DFT results

Q: What does vdW-DF2 give for a neutral Si vacancy (site 6 of 7) in GeSi7 (space group Pmn21) (32-atom cell, Si-rich) (remark: doubtful: it includes the strain energy of another functional's geometry)?
A: The defect formation energy is 2.57 eV.

Task: estimate the r2SCAN+SOC result for the neutral point defect $\mathrm{V_{Pd}}$ (site 5 of 5) in Y$_3$Pd$_{12}$Bi (space group P4/mmm) (32-atom supercell, referenced to the pure elements).
Answer: defect formation energy 1.16 eV

Task: estimate the HSE06 result for the neutral point defect $\mathrm{P_{B}}$ (next to 2 N) in B$_4$N$_3$P (space group Amm2) (64-atom supercell, referenced to the pure elements) (remark: doubtful: it includes the strain energy of another functional's geometry).
Answer: defect formation energy 6.37 eV

Q: What does mBEEF give for the neutral point defect $\mathrm{V_{H}}$ in K$_3$H$_2$F (space group I4/mmm) (30-atom supercell, referenced to the pure elements) (remark: doubtful: it includes the strain energy of another functional's geometry)?
A: The defect formation energy is 1.42 eV.

Task: estimate the PBEsol result for a neutral O vacancy (site 2 of 3) in Sc6O5 (space group C2/m) (33-atom cell, O-rich).
Answer: defect formation energy 6.20 eV

Task: estimate the r²SCAN result for the neutral point defect $\mathrm{Ga_{Ru}}$ in TaRuCoGa (space group F$\bar{4}$3m) (32-atom supercell, referenced to the pure elements).
Answer: defect formation energy 1.94 eV

Task: estimate the LDA result for the neutral point defect $\mathrm{Ti_{Ni}}$ (site 4 of 4) in Ti$_5$Ni$_5$Ge$_6$ (space group Pm) (32-atom supercell, referenced to the pure elements) (remark: doubtful: it includes the strain energy of another functional's geometry).
Answer: defect formation energy -0.94 eV

Q: What does PBEsol give for the neutral point defect $\mathrm{Ag_{Ca}}$ in CaAgCu$_4$ (space group F$\bar{4}$3m) (24-atom supercell, referenced to the pure elements)?
A: The defect formation energy is 1.11 eV.

Task: estimate the r2SCAN+rVV10 result for a neutral B-on-Fe antisite in FeB2O4 (space group C2/c) (28-atom cell, from the pure elements) (remark: not the ground state; doubtful: it includes the strain energy of another functional's geometry).
Answer: defect formation energy 2.96 eV

Q: What does LDA give for the neutral point defect $\mathrm{v_{Nb}}$ in NbVP (space group P31m) (27-atom supercell, referenced to the pure elements) (remark: doubtful: it includes the strain energy of another functional's geometry)?
A: The defect formation energy is 3.29 eV.

Q: What does r²SCAN give for the neutral point defect $\mathrm{V_{Pd}}$ (4-fold site) in La$_2$Pd$_4$P$_3$ (space group C2) (36-atom supercell, referenced to the pure elements)?
A: The defect formation energy is 1.53 eV.

Task: estimate the PBEsol result for the neutral point defect $\mathrm{v_{Y}}$ (6-fold site) in Y$_3$VO$_7$ (space group C222$_1$) (44-atom supercell, referenced to the pure elements).
Answer: defect formation energy 13.53 eV

Task: estimate the r²SCAN result for the neutral point defect $\mathrm{V_{Te}}$ (next to 2 Cd and 2 Zn) in ordered Cd$_{0.25}$Zn$_{0.75}$S$_{0.25}$Te$_{0.75}$ (space group Pmm2) (32-atom supercell, referenced to the pure elements).
Answer: defect formation energy 2.11 eV

Q: What does HSE06 give for a neutral Sn interstitial in Cs2SnZn2Te4 (space group P-1) (27-atom cell, from the pure elements) (remark: doubtful: it includes the strain energy of another functional's geometry)?
A: The defect formation energy is 2.39 eV.

Task: estimate the HSE06 result for the neutral point defect $\mathrm{V_{Pd}}$ in Hf$_2$PdH$_2$ (space group I4/mmm) (25-atom supercell, referenced to the pure elements) (remark: doubtful: it includes the strain energy of another functional's geometry).
Answer: defect formation energy 2.61 eV

Task: estimate the PBEsol result for the neutral point defect $\mathrm{H_{i}}$ in PbTi$_2$SnO$_6$ (space group Amm2) (30-atom supercell, referenced to the pure elements).
Answer: defect formation energy 1.02 eV

Task: estimate the r2SCAN+D3(BJ) result for a neutral S vacancy (site 2 of 4) in Pt2S2SeTe (space group Cm) (36-atom cell, from the pure elements).
Answer: defect formation energy 1.83 eV

Q: What does HSE06 give for the neutral point defect $\mathrm{H_{i}}$ in ordered CdSe$_{0.5}$Te$_{0.5}$ (space group P3m1) (36-atom supercell, referenced to the pure elements) (remark: doubtful: it includes the strain energy of another functional's geometry)?
A: The defect formation energy is 1.97 eV.

Q: What does LDA give for the neutral point defect $\mathrm{Y_{Sn}}$ (site 2 of 2) in Y$_8$InSn$_5$ (space group I$\bar{4}$) (28-atom supercell, referenced to the pure elements) (remark: doubtful: it includes the strain energy of another functional's geometry)?
A: The defect formation energy is 3.19 eV.

Task: estimate the r²SCAN result for a neutral Am vacancy in AmOBr (space group P4/nmm) (24-atom cell, from the pure elements).
Answer: defect formation energy 8.07 eV

Q: What does PBEsol+D3(BJ) give for the neutral point defect $\mathrm{V_{Ga}}$ (site 8 of 8) in ordered GaTe$_{0.375}$Se$_{0.375}$S$_{0.25}$ (space group Cm) (32-atom supercell, referenced to the pure elements) (remark: doubtful: it includes the strain energy of another functional's geometry)?
A: The defect formation energy is 2.39 eV.

Task: estimate the HSE06 result for the neutral point defect $\mathrm{La_{Al}}$ (5-fold site) in La$_2$Pt$_4$Al$_3$Si (space group P$\bar{4}$m2) (30-atom supercell, referenced to the pure elements) (remark: doubtful: it includes the strain energy of another functional's geometry).
Answer: defect formation energy 1.82 eV

Q: What does LDA give for the neutral point defect $\mathrm{Zr_{Hf}}$ in ordered Hf$_{0.5}$Zr$_{0.5}$Se$_{1.5}$Te$_{0.5}$ (space group C2/m) (36-atom supercell, referenced to the pure elements) (remark: doubtful: it includes the strain energy of another functional's geometry)?
A: The defect formation energy is -0.08 eV.

Q: What does LDA give for the neutral point defect $\mathrm{V_{Si}}$ (site 3 of 3) in Si$_3$CGe$_2$ (space group Cm) (36-atom supercell, referenced to the pure elements) (remark: doubtful: it includes the strain energy of another functional's geometry)?
A: The defect formation energy is 3.17 eV.